{"formula": "D022 TaPd3", "sg": "I4/mmm", "case": "Fe substituting for Pd (site 1 of 2), 1 in 27", "xc": "PBEsol", "a-axis length [Å]": 3.865, "unit cell dimension c [Å]": 7.956, "average bond length at the dopant site (12 nearest neighbors) [Å]": 2.725, "relative variation of the volume per atom [%]": -0.505}
{"formula": "Al₂Zr₉Sc", "sg": "P4/mmm", "case": "neutral point defect Alᵢ, calculated in a cell of 24 atoms", "xc": "v2-sregTM", "average DOS within approximately ±0.4 eV of the Fermi level [states/eV per atom]": 1.019}
{"formula": "Al₃In₅As₂Sb₆", "sg": "Pm", "case": "point defect Se(As) (next to 3 Al and 1 In), substitution level 1/4", "xc": "r2SCAN", "remark": "doubtful", "substitution energy E_sub [eV]": 0.19}
{"formula": "MgY2Se3", "sg": "I4/mmm", "case": "(100) surface, 7.9 Å film", "xc": "r2SCAN+SOC", "remark": "doubtful: it includes the strain energy of another functional's geometry", "γ_surf [J/m2]": 0.94}
{"formula": "AgBSe₂", "sg": "I-42d", "case": "(110) surface, 4.0 Å thick film", "xc": "PBEsol", "E_vac − E_VBM [eV]": 5.90}
{"formula": "SnPb₄SSe₄", "sg": "C2/m", "case": "(110) surface, 8.1 Å thick film", "xc": "LDA", "electron affinity [eV]": 3.96}
{"formula": "Ni₂PtFe₃", "sg": "Pmma", "xc": "PBEsol+DMFT", "computed energy gap [eV]": 0.00}
{"formula": "Ag₄ScY", "sg": "P4/mmm", "xc": "PET-OMAD-S (machine-learned potential)", "K_0 [GPa]": 90}
{"formula": "Mo₃Nb₂S₇Se₃", "case": "nanosheet", "xc": "r2SCAN", "computed largest gap near E_F [eV]": 1.130, "computed energy separation between the highest filled and lowest empty states [eV]": 0.213}
{"formula": "SnCu₂S₂Se", "sg": "Cm", "xc": "ωB97X", "computed largest gap near E_F [eV]": 5.401, "computed energy separation between the highest filled and lowest empty states [eV]": 5.401}
{"formula": "VCsCl₆", "sg": "C2/m", "case": "(010) surface, 13.8 Å thick film", "xc": "r2SCAN+SOC", "remark": "doubtful: it includes the strain energy of another functional's geometry", "γ_surf [J/m2]": 0.05}
{"formula": "Bi₂NiO₆", "sg": "P4₂/mnm", "xc": "HSE06", "maximum local spin moment [μ_B]": 1.733}
{"formula": "Al₃Co", "sg": "P4₂/mnm", "case": "neutral point defect V(Co), calculated in a cell of 32 atoms", "xc": "PBEsol", "average DOS within approximately ±0.4 eV of the Fermi level [states/eV per atom]": 0.299}
{"formula": "AlZr₆As₂", "sg": "P-62m", "case": "(10-10) surface, 6.3 Å thick film", "xc": "HSE06", "average DOS within approximately ±0.2 eV of the Fermi level [states/eV per atom]": 0.821}
{"formula": "Mo₂WSe₂Te₄", "sg": "P-6m2", "case": "neutral point defect Hᵢ, calculated in a cell of 36 atoms", "xc": "HSE06", "remark": "doubtful", "total magnetic moment per cell [μ_B]": 1}
{"formula": "La3Al2Sn2", "sg": "Immm", "case": "(100) surface, 11.0 Å film", "xc": "PBEsol", "γ_surf [J/m2]": 1.08}
{"formula": "Mo₅V₄", "sg": "C2/m", "case": "(110) surface, 3.7 Å thick film", "xc": "PBEsol", "computed energy gap [eV]": 0.00}
{"formula": "Sr₂GeAsSb", "sg": "P-1", "case": "(010) surface, 14.0 Å thick film", "xc": "r2SCAN", "average nearest-neighbor distance ⟨d_NN⟩ [Å]": 2.754, "slab thickness between the outermost nuclei [Å]": 12.16, "shortest nearest-neighbor distance [Å]": 2.417}
{"formula": "Al₄Pd₂RhLa", "sg": "R-3m", "case": "neutral point defect V(La), calculated in a cell of 32 atoms", "xc": "PBEsol", "average DOS within approximately ±0.4 eV of the Fermi level [states/eV per atom]": 0.456}
{"formula": "Al₅Co₄Ir", "sg": "Cmmm", "xc": "PBEsol", "a-axis length [Å]": 4.049, "unit-cell edge length b [Å]": 20.17, "unit cell dimension c [Å]": 2.878}
{"formula": "Ni₂MgP₂", "sg": "I4/mmm", "case": "(100) surface, 7.6 Å thick film", "xc": "MACE-MPA-0 (machine-learned potential)", "γ_surf [J/m2]": 0.88}
{"formula": "GaAl₃Au₂Rh₄Mn₂Ti₄", "sg": "Fmm2", "xc": "HSE06", "ΔE_f [eV/atom]": -0.64}
{"formula": "FeMn₅Ge₃", "sg": "P6₃/mcm", "case": "neutral point defect V(Ge), vs. pure elements, 36 atoms/cell", "xc": "optB86b-vdW", "remark": "doubtful: it includes the strain energy of another functional's geometry", "formation enthalpy [eV]": 1.77}
{"formula": "Ag₂MgBa₃", "sg": "P4/mmm", "case": "neutral point defect Ag(Mg), calculated in a cell of 24 atoms", "xc": "r2SCAN+SOC", "average DOS within approximately ±0.4 eV of the Fermi level [states/eV per atom]": 0.865}